DFT results

| formula | space group | system | functional | remark | result | experiment |
|---|---|---|---|---|---|---|
| Zr3TiSe8 | Cmmm | - | HSE06 | - | calculated bandgap energy 0.49 eV | - |
| PbCa3O4 | Pm-3m | - | WC | - | E_form -2.48 eV/atom | - |
| La3Rh4Ge4 | Immm | +3% (001) biaxial strain | PET-OMAD-S (machine-learned potential) | - | cell volume per atom 20.3 A^3/atom | - |
| Cu6Sn | R-3m | constrained to the Cu6Ge lattice | BEEF-vdW | - | calculated bandgap energy 0.00 eV | - |
| Sr3Cu2Zn2As4 | P-3m1 | - | r²SCAN | - | cell volume per atom 22.4 A^3/atom | - |
| dichromium phosphide | Pnma | - | PET-OMat-S (machine-learned potential) | - | lowest zone-centre optic mode frequency (negative when imaginary) 22.78 cm-1 | - |
| ZnAlGaSe2Te2 | C2 | - | HSE03 | doubtful | conduction-band effective mass 0.30 m_0 | - |
| PbBi2HfO6 | R3 | - | r²SCAN | - | strong-absorption onset (α = 10 μm⁻¹) 3.086 eV; optical reflectance for 589 nm light 20.27 %; refractive index at 589 nm 2.638; extinction coefficient κ (λ = 589 nm) 0.000; refractive index at 193 nm 2.127; extinction coefficient κ (λ = 193 nm) 1.849 | - |
| Co2Ru4Ni6Cu3 | C2/m | ε_[010] = -1.5%, uniaxial | N12 | - | net magnetization 0.12 μB per atom | - |
| Ru5NiSi6 | C2/m | - | vdW-DF-cx | - | electronic DOS in a window of about ±0.4 eV centered on the Fermi energy 0.429 states/eV per atom | - |
| In2Ga2AsSb3 | R-3m | - | HSE06 | - | cell volume per atom 24.5 A^3/atom | - |
| NaBaTeF | P4/nmm | - | LMBJ | doubtful | harmonic average of the effective mass of holes over crystal directions 1.047 m_0 | - |
| tetragonal tungstia | P4/ncc | - | r²SCAN | - | conduction-band effective mass 0.30 m_0 | WO3 (P21/c): electron mass = 0.9 m_e (298 K, approximate value) |
| MnFe2B4 | Immm | - | LDA | - | electronic DOS in a window of about ±0.2 eV centered on the Fermi energy 0.748 states/eV per atom; near-EF spin polarization -14.02 %; highest spin moment of any atom 0.817 μ_B | - |
| Hf6CoSe2 | P-62m | - | PBEsol | - | calculated bandgap energy 0.00 eV | - |
| Mn5FeAu2N2 | I4/mmm | - | PBEsol | - | net magnetization 1.79 μB per atom | - |
| FePb2C6N6 | P-3 | - | r²SCAN+rVV10 | - | conduction-band effective mass 1.47 m_0 | - |
| Ti4Mn3Ru | Pmmm | constrained to the V4Mn3Ru lattice | PBEsol | - | electronic DOS in a window of about ±0.2 eV centered on the Fermi energy 0.841 states/eV per atom | - |
| Mg3AsCl3 | Pm | - | r²SCAN | - | G_Hill 8.09 GPa; modulus of elasticity (Hill average) 21.29 GPa; ν (Hill average) 0.317; longitudinal wave speed cL in a polycrystal 3.776 km/s; isotropic aggregate VS 1.956 km/s | - |
| Ba2BiBr | R-3m | -3% (0001) biaxial strain | HSE06 | - | calculated minimum vertical band gap 1.429 eV; strain energy per atom 10.31 meV/atom; average in-plane normal stress (+ tensile, − compressive) -1.301 GPa | - |
| Pb2NbTaO6 | P4/mmm | - | PBEsol+DMFT | - | maximum dynamically screened moment of a d shell in the paramagnetic state 0.252 μ_B; largest instantaneous d-shell magnetic moment 1.522 μ_B; quasiparticle mass enhancement factor m*/mb 1.163 | - |
| W2Fe6SiGe3 | I4mm | +1.2% (001) biaxial strain | PBEsol | - | cell volume per atom 11.8 A^3/atom | - |
| CaTiPb2O6 | F-43m | on the lattice of CaZrPb2O6 | PBEsol | - | median energy of optical transitions 4.684 eV | - |
| Ca3CdO4 | R-3m | - | SevenNet-0 (machine-learned potential) | - | C44 52.19 GPa; ν (Hill average) 0.278; longitudinal wave speed cL in a polycrystal 6.517 km/s; isotropic aggregate VS 3.614 km/s; θD from elastic constants 497.0 K | - |